We ran PBE+U on Cs2RbCrF7 [Cmmm, No. 65] and found that its calculated band gap on the k-point mesh, which may exceed the true gap (0 if below 0.1 eV) is 0.73 eV. When CsRbCrO3 [Cmce, No. 64] is calculated with PBE+U, the calculated band gap on the k-point mesh, which may exceed the true gap (0 if below 0.1 eV) is 1.97 eV. We ran r²SCAN on RbK2V3O8 [P-3m1, No. 164] and found that its calculated band gap on the k-point mesh, which may exceed the true gap (0 if below 0.1 eV) is 0.86 eV. We ran PBE+U on Cr3Tl2Se6O18 [P1, No. 1] and found that its calculated band gap on the k-point mesh, which may exceed the true gap (0 if below 0.1 eV) is 0.26 eV. We ran r²SCAN on Sr2InVO5 [Ima2, No. 46] and found that its calculated band gap on the k-point mesh, which may exceed the true gap (0 if below 0.1 eV) is 0.26 eV. We ran r²SCAN on Sr3CoGe5O14 [P321] and found that its calculated band gap on the k-point mesh, which may exceed the true gap (0 if below 0.1 eV) is 1.09 eV. When LiFe5O4F8 [Cmmm, No. 65] is calculated with PBE+U, the calculated band gap on the k-point mesh, which may exceed the true gap (0 if below 0.1 eV) is 2.37 eV. When monazite-type lead chromate is calculated with r²SCAN, the calculated band gap on the k-point mesh, which may exceed the true gap (0 if below 0.1 eV) is 2.03 eV. We ran r²SCAN on Ni2Pb3O8 [C2, No. 5] and found that its calculated band gap on the k-point mesh, which may exceed the true gap (0 if below 0.1 eV) is 0.00 eV. We ran GGA-PBE on Sr2InFeSi2 [Pnma, No. 62] and found that its calculated band gap on the k-point mesh, which may exceed the true gap (0 if below 0.1 eV) is 0.00 eV. When Ni2CrO5 [Cmcm, No. 63] is calculated with PBE+U, the calculated band gap on the k-point mesh, which may exceed the true gap (0 if below 0.1 eV) is 0.00 eV. We ran GGA-PBE on Pr5Mn19B2C4 [P6/mmm, No. 191] (remark: 4f levels left out) and found that its calculated band gap on the k-point mesh, which may exceed the true gap (0 if below 0.1 eV) is 0.00 eV. We ran PBE+U on Eu3GeSi [Cmmm, No. 65] and found that its calculated band gap on the k-point mesh, which may exceed the true gap (0 if below 0.1 eV) is 0.00 eV. We ran PBE+U on NaLaMnO4 [P4/nmm, No. 129] and found that its calculated band gap on the k-point mesh, which may exceed the true gap (0 if below 0.1 eV) is 0.00 eV. When EuCo2C2 [I4/mcm] is calculated with PBE+U, the calculated band gap on the k-point mesh, which may exceed the true gap (0 if below 0.1 eV) is 0.00 eV. When K2V2O5F2 [C2/c] is calculated with r²SCAN, the calculated band gap on the k-point mesh, which may exceed the true gap (0 if below 0.1 eV) is 3.21 eV.